Simulation summary

4H-SiC, Ba-for-C substitution, 4H polytype, hexagonal (h) C site, charge +2, 2 unpaired electrons | GGA-PBEsol (remark: from a small supercell, whose images affect the defect strongly; sensitive to a small gap between the defect's levels; one k-point may split these falsely by several percent) | on-site force constant of Ba (softest direction): 8.4 eV/Å² | on-site force constant of Ba (intermediate direction): 8.8 eV/Å² | on-site force constant of Ba (stiffest direction): 9.6 eV/Å²